La3Ru2Ge3 (C2/m) (+2% biaxial strain in the (010) plane) was studied in DFT-r2SCAN, where its average volume per atom equals 24.4 Å³/atom.